First-principles data

| Crystal | Space group | Case | Functional | Result |
|---|---|---|---|---|
| N2SiZn | P3m1 | - | optB88-vdW | volume 10.8 Å³/atom |
| GeNi3Pd3Si2 | P-6 | - | SevenNet-l3i5 (machine-learned potential) | formation energy -0.59 eV/atom |
| N2VZr | P4/mmm | - | r²SCAN | density of states within about 0.2 eV of the Fermi level 0.422 states/eV per atom; mean Fermi velocity 3.941 10⁵ m/s; spin polarisation near the Fermi level 54.17 %; largest spin moment on one atom 1.908 μB |
| SeTeW | - | sheet | PW91 | density of states within about 0.2 eV of the Fermi level 0.253 states/eV per atom |
| TiZn | Pm-3m | with the lattice vectors of MnZn | PBEsol | mean distance to the nearest neighbour 2.543 Å; mean distance from the Ti site to its 8 nearest neighbours 2.543 Å |
| PbZn3Se2Te2 | Pm | - | LDA | formation energy -0.41 eV/atom |
| CdPbO2 | - | sheet, -2% biaxial strain in its plane | PBEsol | mean distance to the nearest neighbour 2.201 Å; height between the outermost atoms 1.803 Å; shortest distance from Pb to its first shell of neighbours 2.334 Å; longest distance from Pb to its first shell of neighbours 2.334 Å |
| YB2 | P6/mmm | on the lattice of ScB2 | LAK | density of states within about 0.2 eV of the Fermi level 0.276 states/eV per atom; mean Fermi velocity 6.130 10⁵ m/s |